{"formula": "Ir(111) clean surface", "case": "reaction MoOCl4 → MoOCl3* + Cl* (dissociative adsorption), periodic surface cell, 1.02 nm²", "xc": "r²SCAN+rVV10", "remark": "the saddle covers only a later part of the step", "transition-state Bader charge of the reacting Ir atom [e]": -0.23, "transition-state Bader charge of the reacting Mo atom [e]": 1.90, "transition-state Bader charge of the reacting Cl atom [e]": -0.44}